Formula & Symmetry & Functional & Remark & Result \\
\hline
SnSrCs2GeS4 & #8 & SevenNet-0 (machine-learned potential) & without LO-TO splitting & highest phonon wavenumber at q = 0 (without LO–TO splitting) 290 cm-1 \\
NaHf2N3 & P-3m1 & GGA-PBEsol & - & unit-cell parameter a 3.232 angstrom; unit cell dimension c 8.301 angstrom; crystallographic density Dx 9.329 g/cm³; avg. NN distance rNN 2.221 angstrom \\